SCAN gives NaLi₂AcBi₂ intermetallic in P3̄m1 a formation energy of -0.80 eV/atom.
GGA-PBEsol gives sodium manganese oxide (NaMnO₂) in P1̄ a bulk modulus of 96 GPa.